{"compound": "4H-SiC", "system": "P–Cl defect pair (P_C–Cl_C), 4H polytype, charge -1, C1 symmetry, local vibrational mode: the highest of 2, in a phonon gap", "method": "DFT (r2SCAN)", "fraction of the mode's kinetic energy localized on the defect's P atom": 0.45, "fraction of the mode's kinetic energy on a Si atom 2.09 Å from the defect's P atom": 0.18, "greater of the fractional contributions to the mode kinetic energy from the 2 Si neighbours 2.12 Å away from the P of the defect": 0.08, "kinetic energy fraction of the mode localized on the smaller contributor of the 2 Si neighbors at 2.12 Å from the defect P": 0.04, "fraction of the mode's kinetic energy on a Si atom 2.15 Å from the defect's P atom": 0.03, "vibration angle of the defect's P atom with respect to the c-axis [degrees]": 64}
{"compound": "α-quartz SiO2", "space_group": "P3221", "system": "vacancy–F defect pair (Vac_Si–F_O), charge -3, C1 symmetry, local vibrational mode: the only one found about its light atoms, mainly a stretch of Si-F, in a phonon gap", "method": "DFT (r2SCAN)", "remark": "further local modes may be missing", "fraction of the mode's kinetic energy localized on the defect's F atom": 0.49, "fraction of the mode's kinetic energy on a Si atom 1.57 Å from the defect's F atom": 0.43, "vibration angle of the defect's F atom with respect to the c-axis [degrees]": 41}
{"compound": "orthorhombic HfO2", "space_group": "Pca21", "system": "H–N defect pair (H_i–N_O), charge 0, at a 3-fold site of O, C1 symmetry, local vibrational mode: the 2nd highest of 3, a bend or wag of H across its bond to N", "method": "DFT (r2SCAN)", "fraction of the mode's kinetic energy localized on the defect's H atom": 0.87, "fraction of the mode's kinetic energy localized on the defect's N atom": 0.10}
{"compound": "diamond cubic Si", "space_group": "Fd-3m", "system": "S on Si's site next to interstitial H, charge +1, C3v symmetry, local vibrational mode: the 2nd highest of 2, a bend or wag of H across its bond to Si, 2-fold degenerate", "method": "DFT (r2SCAN)", "fraction of the mode's kinetic energy localized on the defect's H atom": 0.98}
{"compound": "beta-Si3N4", "system": "substitutional C impurity at the Si site (C_Si), charge -2, C1 symmetry, local vibrational mode: the highest of 2 found about its light atoms, mainly a stretch of N-C, in a phonon gap", "method": "DFT (r2SCAN)", "remark": "the defect has a further local mode, which wasn't calculated", "modal KE fraction (N neighbour, 1.53 Å from defect C)": 0.28, "fraction of the mode's kinetic energy localized on the defect's C atom": 0.13, "fractional contribution to the mode kinetic energy from a N atom in the neighbourhood of the defect": 0.06, "kinetic energy distribution (KED) fraction for the more strongly contributing of 2 N atoms located 1.51 Å from the defect C": 0.04, "fractional contribution to the mode's kinetic energy from the smaller contributor of 2 nitrogen atoms 1.51 Å from the defect's carbon": 0.04}